Relaxed structures from a DFT study of interstitial Be at the P core of the 90° Shockley partial in InP (F-43m)

They can include metastable forms and reference structures, such as a clean host or a free molecule. Learned potentials proposed many of the starting structures, and made any amorphous part.

The defect in the dipole's cell (BeIn288P288, charge +1, net moment 1 μB), relaxed in r2SCAN:
577
Lattice="20.4103 -20.5032 0.021 22.9027 20.5032 -0.0398 0 0 16.707" pbc="T T T"
P 11.411 -10.686 0.017
In 21.085 -9.826 0.005
P 21.124 -7.267 0.009
P 28.303 -7.258 0.009
In 8.952 -6.381 0.012
In 23.531 -6.403 0.01
In 30.706 -6.427 0.027
P 16.469 -3.851 -0.002
P 30.784 -3.861 0.024
P 37.727 -3.94 -0.002
P 8.855 -3.822 0.013
P 23.657 -3.844 0.013
In 18.913 -2.997 0.005
In 26.058 -2.966 0.018
P 19.325 -0.46 0
P 26.428 -0.418 0.009
In 8.182 0.421 0.04
In 21.728 0.441 -0.01
In 28.828 0.505 0.046
P 36.888 2.939 -0.008
P 22.056 2.986 -0.002
P 29.332 3.001 0.004
P 14.986 3.11 -0.012
In 17.37 3.899 -0.001
In 24.475 3.864 0.003
P 31.872 6.325 0.025
P 17.437 6.439 0.005
P 24.591 6.419 -0.002
In 34.293 7.231 -0.014
In 19.829 7.281 -0.003
In 27.01 7.268 0.002
P 12.648 9.804 -0.015
P 19.844 9.831 -0.002
P 27.05 9.828 -0.009
In 15.046 10.628 0.028
In 22.239 10.693 -0.014
In 29.472 10.674 -0.001
P 22.191 13.25 -0.025
P 29.443 13.239 -0.021
In 17.408 14.018 -0.01
In 24.594 14.104 -0.028
In 19.67 17.486 -0.029
P 3.565 -0.44 0.052
In 31.845 3.735 0.098
P 15.019 13.174 0.077
In 33.194 -3.081 0.245
In 14.537 0.602 0.192
P 33.957 -0.608 0.851
In 12.022 0.607 1.486
P 36.018 -0.637 1.736
P 12.743 -3.73 1.936
In 12.668 -6.313 2.032
P 30.001 -0.491 2.045
P 11.417 3.05 2.02
In 6.755 3.903 2.033
In 9.063 7.292 2.034
In 23.252 17.507 2.046
P 17.64 -17.506 2.084
In 20.048 -16.642 2.091
P 19.918 -14.091 2.091
P 27.084 -14.056 2.072
In 15.027 -13.272 2.094
In 22.323 -13.236 2.091
P 15.032 -10.693 2.092
P 22.286 -10.681 2.09
P 29.449 -10.672 2.083
In 31.86 -9.893 2.09
In 10.211 -9.777 2.109
In 17.459 -9.831 2.096
In 24.684 -9.817 2.093
P 31.847 -7.357 2.096
P 17.508 -7.264 2.103
P 24.716 -7.263 2.093
P 10.229 -7.189 2.099
In 19.933 -6.412 2.1
In 27.117 -6.419 2.092
P 20.073 -3.852 2.11
P 27.214 -3.861 2.09
P 5.23 -3.821 2.099
In 36.527 -3.148 2.086
In 22.493 -2.976 2.102
In 29.609 -3.035 2.101
In 7.65 -2.926 2.136
In 15.264 -2.945 2.065
P 15.862 -0.448 2.123
P 22.844 -0.428 2.104
In 4.792 0.436 2.127
In 18.244 0.43 2.11
In 25.254 0.465 2.085
In 40.929 0.457 2.058
P 4.396 2.979 2.07
P 18.493 2.98 2.088
P 25.674 3.002 2.093
In 35.548 3.722 2.07
In 20.888 3.854 2.092
In 28.128 3.858 2.113
In 13.78 3.954 2.055
P 35.503 6.315 2.063
P 20.999 6.409 2.087
P 28.225 6.415 2.096
P 13.836 6.484 2.084
In 30.671 7.226 2.118
In 16.245 7.263 2.093
In 23.399 7.281 2.087
P 16.25 9.805 2.108
P 23.436 9.839 2.079
P 30.704 9.81 2.087
In 18.642 10.657 2.089
In 25.846 10.698 2.078
P 18.602 13.207 2.086
P 25.816 13.259 2.065
In 20.987 14.079 2.071
In 28.232 14.121 2.069
P 20.869 16.634 2.054
P 22.909 20.057 2.051
In 34.23 -6.539 2.204
P 33.03 2.878 2.233
P 7.249 -0.384 2.252
P 34.171 -3.999 2.369
In 32.333 0.414 2.59
P 12.304 -0.429 3.875
P 39.608 -0.437 4.041
In 37.132 0.432 3.958
In 11.628 -2.903 4.093
In 28.816 0.423 4.094
P 14.913 2.981 4.127
P 36.863 2.971 4.131
P 7.88 3.109 4.145
In 39.302 3.842 4.122
In 10.265 3.958 4.119
P 10.256 6.494 4.126
P 24.459 16.646 4.139
In 19.66 17.524 4.119
P 21.239 -17.517 4.179
In 23.634 -16.651 4.182
P 16.28 -14.104 4.175
P 23.51 -14.1 4.18
In 18.701 -13.246 4.177
In 25.901 -13.242 4.176
P 11.418 -10.686 4.19
P 18.677 -10.687 4.178
P 25.854 -10.693 4.179
In 28.25 -9.865 4.175
In 13.831 -9.777 4.171
In 21.09 -9.831 4.18
P 21.137 -7.272 4.181
P 28.247 -7.325 4.182
P 13.856 -7.192 4.153
In 30.659 -6.591 4.189
In 16.305 -6.374 4.187
In 23.542 -6.402 4.18
In 9.029 -6.254 4.189
P 30.634 -4.068 4.169
P 37.726 -3.909 4.18
P 16.415 -3.808 4.199
P 23.677 -3.846 4.181
P 9.063 -3.645 4.195
In 3.957 -2.996 4.181
In 18.88 -2.975 4.193
In 26.081 -2.98 4.178
P 3.576 -0.45 4.18
P 26.419 -0.432 4.163
In 1.175 0.44 4.161
In 14.701 0.415 4.205
In 21.72 0.445 4.217
P 29.341 2.949 4.198
P 22.061 2.99 4.182
In 17.306 3.833 4.168
In 24.478 3.872 4.178
P 31.873 6.347 4.231
P 17.407 6.386 4.178
P 24.602 6.431 4.175
In 19.802 7.249 4.174
In 34.304 7.231 4.157
In 12.653 7.3 4.173
In 27.02 7.295 4.179
P 12.642 9.836 4.178
P 19.833 9.802 4.173
P 27.074 9.86 4.166
In 15.055 10.612 4.201
In 22.227 10.675 4.169
In 29.499 10.728 4.164
P 15.038 13.15 4.24
P 22.188 13.231 4.158
P 29.509 13.309 4.151
In 17.407 14.039 4.174
In 24.588 14.09 4.153
P 19.298 -0.437 4.25
In 31.838 3.768 4.312
In 32.927 -3.129 4.446
In 8.355 0.598 4.371
P 32.249 -0.64 5.08
In 10.867 0.603 5.682
P 30.196 -0.624 5.983
P 36.177 -0.503 6.084
In 40.843 0.434 6.14
In 29.587 -3.117 6.245
In 36.525 -3.052 6.245
P 11.426 3.052 6.184
In 13.816 3.876 6.227
P 13.83 6.426 6.246
P 35.56 6.403 6.243
In 9.065 7.29 6.228
P 25.809 13.245 6.242
In 20.984 14.092 6.239
In 28.224 14.097 6.237
P 20.856 16.651 6.21
In 23.242 17.523 6.219
P 22.875 20.073 6.189
P 17.613 -17.518 6.253
In 20.029 -16.658 6.263
P 19.906 -14.102 6.269
P 27.084 -14.058 6.278
In 15.075 -13.224 6.264
In 22.313 -13.246 6.27
P 15.054 -10.658 6.255
P 22.279 -10.688 6.271
P 29.45 -10.67 6.267
In 31.855 -9.87 6.293
In 10.215 -9.775 6.276
In 17.48 -9.816 6.265
In 24.677 -9.824 6.265
P 17.528 -7.256 6.26
P 24.708 -7.27 6.271
P 31.847 -7.33 6.301
P 10.229 -7.188 6.276
In 34.245 -6.542 6.34
In 19.952 -6.406 6.268
In 27.11 -6.441 6.273
In 12.667 -6.313 6.265
P 27.192 -3.887 6.274
P 5.215 -3.85 6.261
P 20.098 -3.849 6.266
P 12.732 -3.726 6.272
In 22.522 -2.976 6.273
In 7.625 -2.941 6.264
In 15.233 -2.925 6.308
P 7.032 -0.442 6.318
P 22.92 -0.434 6.279
In 4.657 0.439 6.293
In 18.083 0.437 6.325
In 25.332 0.464 6.272
P 4.39 2.99 6.256
P 18.466 2.977 6.265
P 25.671 3.007 6.267
In 20.873 3.849 6.264
In 35.645 3.844 6.258
In 6.759 3.899 6.263
In 28.113 3.858 6.256
P 20.991 6.406 6.265
P 28.223 6.418 6.265
In 16.232 7.241 6.266
In 23.394 7.275 6.261
In 30.653 7.273 6.288
P 16.25 9.784 6.281
P 23.433 9.832 6.258
P 30.697 9.843 6.261
In 18.641 10.645 6.259
In 25.844 10.686 6.255
P 18.607 13.195 6.251
P 34.21 -4 6.423
P 15.623 -0.382 6.426
P 33.225 2.938 6.392
In 33.889 0.461 6.707
P 10.574 -0.447 8.057
In 37.382 0.399 8.142
In 29.111 0.437 8.239
P 13.891 -7.235 8.329
P 37.722 -3.936 8.314
In 11.274 -2.925 8.268
P 39.77 -0.456 8.268
P 26.622 -0.426 8.283
In 1.134 0.431 8.347
In 21.732 0.445 8.341
P 36.889 2.931 8.321
P 7.932 2.99 8.329
P 29.383 2.981 8.316
P 14.98 3.113 8.344
In 10.287 3.911 8.285
In 39.302 3.852 8.313
P 10.251 6.453 8.309
In 12.652 7.263 8.334
In 34.308 7.251 8.334
P 12.645 9.803 8.348
P 27.052 9.826 8.348
In 22.236 10.696 8.344
P 29.444 13.241 8.336
P 22.19 13.253 8.332
In 17.406 14.019 8.332
In 24.594 14.106 8.329
P 24.469 16.662 8.309
In 19.663 17.492 8.303
P 21.227 -17.52 8.354
In 23.62 -16.651 8.362
P 16.284 -14.093 8.356
P 23.514 -14.094 8.358
In 18.704 -13.237 8.359
In 25.895 -13.194 8.351
P 11.417 -10.671 8.369
P 18.677 -10.676 8.359
P 25.874 -10.646 8.355
In 13.843 -9.805 8.35
In 21.092 -9.821 8.359
In 28.276 -9.808 8.352
P 21.138 -7.261 8.362
P 28.304 -7.255 8.363
In 8.953 -6.379 8.368
In 16.331 -6.402 8.353
In 23.548 -6.395 8.362
In 30.706 -6.426 8.381
P 30.782 -3.858 8.37
P 8.857 -3.82 8.37
P 16.473 -3.846 8.352
P 23.697 -3.834 8.363
In 3.976 -2.983 8.355
In 18.918 -2.992 8.359
In 26.107 -2.958 8.364
P 19.328 -0.454 8.354
P 3.564 -0.44 8.408
In 8.185 0.423 8.401
P 22.056 2.991 8.352
In 31.857 3.808 8.409
In 17.365 3.903 8.355
In 24.475 3.871 8.352
P 17.433 6.443 8.361
P 24.592 6.424 8.353
P 31.878 6.377 8.367
In 19.825 7.285 8.354
In 27.014 7.266 8.357
P 19.841 9.834 8.355
In 15.052 10.602 8.368
In 29.472 10.677 8.357
P 15.03 13.142 8.396
In 14.532 0.606 8.548
In 33.199 -3.119 8.571
P 33.986 -0.652 9.084
In 12.017 0.608 9.855
P 36.01 -0.642 10.045
P 12.744 -3.731 10.291
P 17.631 -17.509 10.433
In 20.04 -16.645 10.444
P 19.916 -14.092 10.445
P 27.082 -14.053 10.426
In 15.034 -13.267 10.445
In 22.321 -13.235 10.446
P 15.037 -10.689 10.444
P 22.29 -10.678 10.445
P 29.444 -10.669 10.437
In 17.464 -9.827 10.449
In 24.689 -9.811 10.448
P 24.728 -7.256 10.448
In 27.128 -6.404 10.45
In 12.669 -6.314 10.386
P 27.251 -3.844 10.45
In 36.549 -3.149 10.414
In 22.512 -2.971 10.442
In 15.264 -2.944 10.418
P 30.061 -0.458 10.421
P 22.907 -0.427 10.419
In 40.876 0.448 10.378
In 25.343 0.452 10.352
P 4.396 2.98 10.425
P 18.491 2.985 10.442
P 25.695 2.995 10.425
P 11.416 3.052 10.377
In 35.559 3.729 10.401
In 28.155 3.824 10.433
In 6.753 3.906 10.389
In 20.888 3.858 10.444
In 13.779 3.955 10.414
P 35.512 6.321 10.409
P 20.998 6.412 10.442
P 28.237 6.39 10.437
P 13.836 6.485 10.442
In 9.061 7.295 10.39
In 23.398 7.283 10.442
P 23.435 9.841 10.435
P 30.705 9.81 10.444
In 18.637 10.664 10.443
In 25.846 10.697 10.434
P 18.592 13.216 10.437
P 25.815 13.258 10.421
In 20.978 14.087 10.422
In 28.231 14.119 10.426
P 20.852 16.642 10.398
In 23.238 17.511 10.395
P 22.871 20.059 10.39
In 31.851 -9.882 10.451
In 10.214 -9.778 10.466
P 17.514 -7.26 10.455
P 31.838 -7.343 10.462
P 10.23 -7.19 10.454
In 34.25 -6.611 10.528
In 19.94 -6.408 10.45
P 5.229 -3.822 10.456
P 20.088 -3.847 10.457
In 29.655 -3.011 10.467
In 7.648 -2.926 10.493
P 15.86 -0.446 10.475
In 4.79 0.436 10.483
In 18.242 0.434 10.461
P 33.036 2.942 10.531
In 30.674 7.227 10.476
In 16.244 7.266 10.451
P 16.247 9.808 10.465
P 34.23 -4.091 10.637
P 7.247 -0.384 10.609
In 32.432 0.471 10.736
P 12.313 -0.433 12.235
In 37.099 0.415 12.317
In 11.629 -2.906 12.448
P 39.592 -0.437 12.389
In 28.774 0.442 12.448
P 21.235 -17.517 12.53
In 23.63 -16.65 12.535
P 16.274 -14.114 12.528
P 23.512 -14.097 12.534
In 18.695 -13.252 12.531
In 25.904 -13.234 12.53
P 11.419 -10.694 12.544
P 18.674 -10.692 12.532
P 25.864 -10.682 12.534
In 13.831 -9.78 12.524
In 21.088 -9.834 12.533
In 28.26 -9.841 12.53
P 21.135 -7.275 12.533
P 28.266 -7.296 12.541
P 13.857 -7.195 12.506
In 16.305 -6.375 12.538
In 23.539 -6.403 12.532
In 9.029 -6.257 12.545
P 37.714 -3.9 12.537
P 16.419 -3.808 12.548
P 23.675 -3.847 12.529
P 9.063 -3.647 12.55
In 3.948 -2.994 12.533
In 18.885 -2.974 12.537
In 26.081 -2.983 12.528
P 3.558 -0.449 12.527
P 26.388 -0.432 12.487
In 1.152 0.438 12.5
In 21.75 0.438 12.533
P 14.916 2.981 12.482
P 22.071 2.986 12.525
P 36.842 2.958 12.479
P 7.879 3.11 12.499
In 17.307 3.837 12.525
In 39.286 3.828 12.474
In 24.491 3.858 12.516
In 10.263 3.96 12.477
P 17.406 6.392 12.537
P 24.608 6.419 12.521
P 10.255 6.496 12.48
In 34.307 7.22 12.509
In 12.652 7.304 12.528
In 19.801 7.253 12.53
In 27.028 7.279 12.521
P 12.642 9.841 12.531
P 19.829 9.807 12.527
P 27.077 9.847 12.515
In 22.224 10.678 12.522
In 29.501 10.72 12.523
P 22.18 13.235 12.51
P 29.509 13.303 12.508
In 17.399 14.047 12.528
In 24.581 14.092 12.506
P 24.448 16.648 12.489
In 19.651 17.526 12.472
In 30.671 -6.51 12.552
P 30.701 -3.968 12.565
P 19.318 -0.438 12.586
In 14.707 0.415 12.562
P 29.341 2.951 12.553
P 31.877 6.329 12.586
In 15.056 10.614 12.564
P 15.034 13.15 12.605
In 33.088 -3.192 12.709
In 8.356 0.599 12.726
In 31.847 3.744 12.652
P 33.226 -0.638 12.902
Be 31.499 -0.512 13.843
In 10.865 0.602 14.031
In 40.833 0.43 14.491
P 11.428 3.051 14.538
P 22.87 20.074 14.54
P 17.601 -17.522 14.608
In 20.02 -16.664 14.616
P 19.902 -14.107 14.622
P 27.086 -14.055 14.63
In 22.309 -13.252 14.623
In 15.069 -13.235 14.617
P 15.048 -10.668 14.608
P 22.272 -10.695 14.625
P 29.453 -10.662 14.619
In 31.856 -9.853 14.641
In 10.214 -9.783 14.63
In 17.474 -9.823 14.617
In 24.67 -9.833 14.619
P 17.521 -7.262 14.612
P 24.69 -7.283 14.627
P 10.229 -7.195 14.629
In 27.089 -6.458 14.631
In 19.945 -6.411 14.619
In 12.666 -6.317 14.618
P 5.211 -3.85 14.61
P 20.087 -3.854 14.615
P 27.147 -3.912 14.638
P 12.734 -3.729 14.625
In 29.533 -3.128 14.644
In 22.509 -2.982 14.619
In 36.554 -3.047 14.634
In 7.621 -2.939 14.616
P 29.695 -0.58 14.62
P 36.37 -0.485 14.563
P 22.897 -0.44 14.621
In 4.647 0.438 14.639
In 25.301 0.464 14.611
P 4.388 2.99 14.607
P 18.473 2.974 14.615
P 25.67 3.004 14.618
In 20.881 3.841 14.611
In 35.635 3.826 14.617
In 6.757 3.901 14.614
In 13.818 3.875 14.581
In 28.109 3.86 14.617
P 13.832 6.426 14.597
P 20.995 6.4 14.614
P 28.222 6.417 14.619
P 35.552 6.386 14.602
In 16.231 7.249 14.626
In 9.066 7.296 14.58
In 23.399 7.267 14.609
P 16.246 9.795 14.649
P 23.433 9.826 14.606
P 30.699 9.824 14.617
In 18.638 10.65 14.614
In 25.844 10.681 14.602
P 18.6 13.201 14.606
P 25.807 13.241 14.59
In 20.978 14.095 14.594
In 28.221 14.097 14.589
P 20.846 16.654 14.567
In 23.233 17.523 14.572
P 31.852 -7.311 14.651
In 34.253 -6.524 14.714
In 15.237 -2.926 14.659
P 7.022 -0.441 14.666
In 18.1 0.432 14.667
In 30.66 7.248 14.651
P 34.229 -3.979 14.809
P 15.637 -0.385 14.778
P 33.208 2.89 14.759
In 34.08 0.477 15.116
P 10.57 -0.448 16.402
In 11.273 -2.924 16.618
In 37.486 0.426 16.617
In 10.287 3.911 16.636
P 21.225 -17.521 16.705
In 23.619 -16.653 16.713
P 16.282 -14.09 16.712
P 23.513 -14.096 16.711
In 18.703 -13.238 16.713
In 25.895 -13.196 16.705
P 18.671 -10.679 16.712
P 25.874 -10.649 16.709
In 13.836 -9.815 16.704
In 28.277 -9.811 16.707
P 13.887 -7.242 16.683
In 16.326 -6.407 16.707
In 3.975 -2.982 16.705
P 39.846 -0.457 16.665
In 1.135 0.431 16.697
P 7.932 2.99 16.679
In 39.304 3.858 16.673
P 10.253 6.454 16.66
In 12.654 7.264 16.683
P 24.469 16.661 16.658
